{"compound": "Mn2B3", "space_group": "Cmcm", "method": "DFT (r2SCAN)", "largest spin moment within a sphere [μB]": 2.79}
{"compound": "potassium iron iodide (KFe2I8)", "space_group": "C2/m", "method": "r2SCAN+U+rVV10", "electron mass within layers [m_e]": 4.9, "electron density of states mass [m_e]": 6.9, "effective density of conduction states at 300 K [per cm³]": 4.6e+20, "distance to the next conduction band of its spin [eV]": 0.38, "hole mass [m_e]": 4.1, "hole mass within layers [m_e]": 6.4}
{"compound": "magnesium titanium nitride (Mg4TiN4)", "space_group": "P-1", "method": "DFT (r2SCAN)", "electrons per atom (filled shells, Ti 3d)": 2.4, "band centre from the valence band top (filled shells, Ti 3d) [eV]": -2.23, "electrons per atom (filled shells, N 2p)": 4.7, "band centre from the valence band top (filled shells, N 2p) [eV]": -1.82}
{"compound": "lead thorium fluoride (PbThF6)", "space_group": "P2/c", "method": "r2SCAN shifted to the HSE06 gap with spin–orbit coupling", "onset of direct absorption at 1 per μm [eV]": 6.64, "calculated onset above band gap [eV]": 0.09, "onset of direct absorption at 10 per μm [eV]": 6.71, "direct absorption at 589 nm [per μm]": 0.00, "efficiency of an ideal solar cell 0.5 μm thick by direct absorption [%]": 0.0}
{"compound": "CoLiAsO4", "space_group": "Pnma", "method": "r2SCAN+U", "bulk modulus [GPa]": 93}
{"compound": "Tl2TiS4", "space_group": "Pbca", "method": "r2SCAN+rVV10", "mean Bader basin volume (Tl) [Å³]": 27.9, "mean Bader basin volume (Ti) [Å³]": 9.1, "mean Bader basin volume (S) [Å³]": 25.5}
{"compound": "ordered Hf0.5Ti0.5Nb3", "space_group": "Cmmm", "method": "DFT (r2SCAN)", "bulk modulus [GPa]": 152}
{"compound": "lithium tantalum oxide (LiTaO2)", "space_group": "P63/mmc", "method": "DFT (r2SCAN)", "electrons per atom (filled shells, Ta 5d)": 3.2, "band centre from the valence band top (filled shells, Ta 5d) [eV]": -4.04, "electrons per atom (filled shells, O 2p)": 5.0, "band centre from the valence band top (filled shells, O 2p) [eV]": -6.05}
{"compound": "Sc4SbAsSe2", "space_group": "P2/m", "method": "DFT (r2SCAN)", "unscreened plasma energy of free electrons [eV]": 4.06, "least unscreened plasma energy over polarisations [eV]": 3.71, "lowest plasmon [eV]": 17.50, "sunlight absorbed by an opaque piece [%]": 59, "daylight through a 10 nm film [%]": 46, "width of hyperbolic range [eV]": 0.00}
{"compound": "manganese cobalt zinc nitride (Mn2CoZnN)", "space_group": "P4/mmm", "method": "DFT (r2SCAN)", "quadrupole coupling size (Co) [MHz]": 58.2, "highest NQR line (Co) [MHz]": 12.5, "field gradient Vzz (Zn) [×10²¹ V/m²]": -0.45, "field gradient's asymmetry (Zn)": 0.00, "quadrupole coupling size (Zn) [MHz]": 1.34, "highest NQR line (Zn) [MHz]": 0.402}
{"compound": "Ni-Pd-Pt compound Ni2PdPt", "space_group": "Cmmm", "method": "DFT (r2SCAN)", "mean Bader basin volume (Ni) [Å³]": 10.4, "mean Bader basin volume (Pd) [Å³]": 14.7, "mean Bader basin volume (Pt) [Å³]": 16.8}
{"compound": "Gd2CuPo2O6(SO4)2", "space_group": "P-1", "method": "r2SCAN+U", "mean Bader basin volume (Gd) [Å³]": 14.5, "mean Bader basin volume (Cu) [Å³]": 9.0, "mean Bader basin volume (Po) [Å³]": 18.4, "mean Bader basin volume (S) [Å³]": 3.5, "mean Bader basin volume (O) [Å³]": 14.6}